{"compound": "reaction Hf(CH3)(NH3)Cp2* → Hf(CH3)Cp2* + NH3* on Hf/N-terminated HfN(100)", "method": "rev-vdW-DF2", "Hf-N distance in the transition state (breaking bond) [Å]": 2.91, "magnitude of the transition state's imaginary frequency (rigid slab) [cm-1]": 162, "net Bader charge on the adsorbate in the transition state [e]": -0.33, "zero-point correction to the forward barrier [eV]": 0.03}